Computed values

| Compound | Symmetry | System | Theory | Remark | Result |
|---|---|---|---|---|---|
| amorphous GaZnO_x (Ga/Zn = 2/1) | - | O atom (bonded to 3 Ga; 2.90 Å from the defect) at interstitial H (charge -1; as H on metal; nearest metals Ga at 1.6 Å, Ga at 1.9 Å, Ga at 2.6 Å, Zn at 2.7 Å and Zn at 3.2 Å) | r2SCAN meta-GGA | such values missed their lab check; a learned potential made the glass; usually not the lowest form at this charge | nuclear quadrupole coupling constant C_Q of ¹⁷O 3.66 MHz; quadrupolar asymmetry parameter η$_Q$ 0.75 |
| a-Al$_2$O$_3$ with an OH site density of 7.2 sites/nm² | - | Mo(C6H6)2 adsorbed on a full inhibitor layer of acetylacetone (enol) (bound by Hacac + OH* → C5H7O2* + H2O; 3.6 per nm²), A = 1.11 nm², P = 10 Pa | transition-state theory on rev-vdW-DF2//r2SCAN+rVV10 | not checked against measurements; a structure isn't fully relaxed; one patch of a glass that a learned potential made; the slab has a lower form; with estimated vibrations | log10 θ$_{eq}$ of the intact molecule at 250 °C, neglecting reactions -7.7 |
| gaseous Rh(O)H2⁺ | - | triplet, rearranged, cation of: dihydridooxorhodium | PBE0-D3(BJ)//ωB97X-D3(BJ) | the singlet is spin-contaminated, so the true gap is probably about twice this | triplet-to-singlet electronic energy change 0.33 eV |
| a-InGaZnO (In:Ga:Zn = 1:1:4) | - | O atom (neighbours Zn at 1.89 Å (which has 4 O), Zn at 1.99 Å (4 O), Zn at 2.03 Å (4 O), Zn at 2.08 Å (4 O)), undefected host, quenched structure no. 4, broadening width 1 eV, energies corrected to reproduce the experimental peak in ZnO | r2SCAN with a full core hole | not checked against measurements; a learned potential made the glass | σ$_{peak}$ (O K-edge absorption, 1st of 2 peaks) 1.11 Mb; σ$_{peak}$ (O K-edge, 2nd of 2 peaks) 0.54 Mb |
| Al impurity at the hcp Ru (10$\bar{1}$2)[1$\bar{2}$10] symmetric tilt GB | - | substitutional solute on the Ru site, 1.46 atoms nm⁻² | LAK + Landauer transport | the same calculation in r2SCAN missed its lab check on pure metals' clean boundaries; may not be converged | additional specific resistance due to the solute 0.016 fΩ m²; RA product 0.566 fΩ m²; average electron reflection coefficient 49.8 %; Landauer conductance divided by cross-sectional area 0.8787 ×10¹⁵ S/m² |
| H–Si(110) (one Si–H bond per surface Si) | - | band of the antisymmetric Si-C stretch of CH3 bonded to Si (mixed with the rock of CH3 bonded to Si; one mode per cell) at the reacting site after the step Si-H* + SiMe3(NMe2) → Si-SiMe3* + HNMe2, slab model with a cell area of 1.3 nm² | r2SCAN+rVV10 | not checked against measurements; this method's intensities are noisy on Si and Ge, and weak ones by twofold or more; the product may have lower forms | infrared intensity per cell for polarization perpendicular to the surface 0.0 km/mol |
| bare Mo(110) | - | MoCl5 adsorbed on a full inhibitor layer of acetic acid (bound by AcOH → C2H3O* + O* + ½ H2; 3.9 per nm²), 1.54 nm² cell | optB88-vdW//r2SCAN+rVV10 | not checked against measurements | ΔE$_{ads}$ for the molecularly adsorbed state (negative = stable) -2.01 eV |
| an intermediate of the gas-phase ligand exchange Al(CH3)2Cl + BH3 → AlH(CH3)2 + BH2Cl | - | singlet, with both the old and the new bonds | PBE0-D3(BJ)//ωB97X-D3(BJ) | not checked against measurements | relative enthalpy ΔH at 298 K (isolated reactants taken as zero) -96.3 kJ mol⁻¹ |
| amorphous Si3N4 with 4.3 NH2 and 4.3 NH per nm² | - | reaction N-H* + MoCl5 → N-MoCl4* + HCl at a full inhibitor layer of trichloro(propyl)silane (bound by Si(nPr)Cl3 + H* → SiC3H7Cl2* + HCl; 2.6 per nm²), 1.16 nm² cell | optB88-vdW//r2SCAN+rVV10 | not checked against measurements; from a constrained structure, not a true saddle; its edge-sharing tetrahedra may be unusually reactive; one patch of a glass that a learned potential made; the slab has a lower form | transition-state energy relative to the separated reactants 1.06 eV; reaction barrier from the adsorbed state 2.02 eV; shift of the transition-state energy by the inhibitor, inhibited less uninhibited surface, each at its best site 2.08 eV |
| Mo(NMe2)4 adsorbed on bare Cu2O(111) | - | non-dissociative adsorption, θ = 0.81 nm⁻² | r2SCAN+rVV10 | partly dissociated, with a bond stretched by over 18% | shortest Mo(adsorbate)-O(surface) bond length 2.12 Å; shortest N(adsorbate)-Cu(surface) bond length 1.91 Å; largest Mo-N bond length change upon adsorption 0.360 Å; largest C-N bond length change upon adsorption 0.027 Å |
| SiI$_2$N(C(CH$_3$)(NCH$_3$))(CH$_3$)* → SiIN(C(CH$_3$)(NCH$_3$))(CH$_3$)* + I* on the Ni/Si-terminated NiSi(111) surface | - | - | optB88-vdW//rev-vdW-DF2 | not checked against measurements | ΔE of reaction with adsorbates at infinite separation -0.30 eV |
| the gas-phase reaction Si3H8 + H2O → SiH(SiH3)2(OH) + H2 | - | - | transition-state theory on CCSD(T)//PBE0-D3(BJ) | not checked against measurements; the barrier from the reactants' complex may be much higher | log10 of the rate per molecule in s⁻¹ at a co-reactant partial pressure of 100 Pa and 200 °C -15.0; log10 of the rate per molecule in s⁻¹ at a co-reactant partial pressure of 100 Pa and 300 °C -11.9; log10 of the rate per molecule in s⁻¹ at a co-reactant partial pressure of 100 Pa and 400 °C -9.7 |
| the gas-phase reaction SiI4 + HF → SiFI3 + HI | - | - | ωB97M-V//PBE0-D3(BJ) | - | heat of reaction at 298 K (ΔH, negative if exothermic) -57.9 kJ mol⁻¹; reaction Gibbs energy, Δ$_r$G, at T = 298 K and p = 1 bar -64 kJ mol⁻¹; reaction Gibbs energy, Δ$_r$G, at T = 500 K and p = 1 bar -69 kJ mol⁻¹; reaction Gibbs energy, Δ$_r$G, at T = 700 K and p = 1 bar -75 kJ mol⁻¹ |
| solid Rh(C8H8)(C5H5) (C8H8 has SMILES C1=CC=CC=CC=C1) | - | molecular crystal, sp. gr. P21/c, Z(primitive) = 4, assumed isotypic with the Co analogue | rev-vdW-DF2 | - | mass per unit volume 1.803 g/cc; length of the unique-axis lattice vector 7.646 Å |
| SiO$_2$ | P3$_1$21 | low-quartz structure, stretched by the same strain along both in-plane axes of (11$\bar{2}$0), thickness free to change | HSE06 on r2SCAN geometries | past the first instability in r2SCAN; on a coarse k-mesh that may miss the band edges | bandgap at the r2SCAN peak stress 2.79 eV |
| gas-phase reaction Mn(mmp)2 → Mn(mmp) + mmp | - | mmp: 1-methoxy-2-methyl-2-propoxo | PBE0-D3(BJ) | - | d$_{min}$(Mn-O) to the leaving ligand in the reactant 1.894 Å; largest Mn-O separation between the centre and the leaving ligand in the reactant 2.281 Å; total Wiberg-Mayer bond order to the dissociating ligand 0.61; Q$_{Bader}$(L), L = leaving ligand, reactant geometry -0.73 e; D$_e$ (frozen fragment geometries) 430 kJ mol⁻¹ |